Calculated properties

With G0W0@HSE06, we obtain for FeCrF₆ (space group R3̄) (start: HSE06) a band gap by G0W0 from HSE06 of 6.01 eV, a least direct gap within one spin by G0W0 from HSE06 of 6.01 eV, a splitting of the conduction edge between the spins by G0W0 from HSE06 of 2.41 eV and a splitting of the valence edge between the spins by G0W0 from HSE06 of 1.67 eV.
Calculations on ordered CsBa₀.₅Sr₀.₅Cl₃ (space group P2₁/c) (without spin polarization) with r2SCAN yield a formation energy of -2.63 eV/atom.
With a learned potential, on a structure that the potential relaxed and DFT didn't, we obtain for Tl₂Si₂Te₅ (space group R3) a volume by a learned potential, on a structure that it relaxed and DFT didn't of 33.11 Å³ per atom, a formation energy by a learned potential, on a structure that it relaxed and DFT didn't of -0.139 eV per atom and an energy above rivals by a learned potential, on a structure that it relaxed and DFT didn't of 42 meV per atom.
Calculations on CsScO₂ (space group C2/c) with r2SCAN yield a volume of 30.4 Å³/atom.